DFT results

| crystal | symmetry | system | method | Bader charge of Zr (mean over 3 atoms 3.5 Å from the defect's centre) [e] | Bader charge of O (one atom 3.6 Å from the defect's centre) [e] | Bader charge of Zr (one atom 3.9 Å from the defect's centre) [e] |
|---|---|---|---|---|---|---|
| monoclinic ZrO2 | P21/c | Ag on Zr's site, charge -3 | r2SCAN | 2.65 | -1.30 | 2.61 |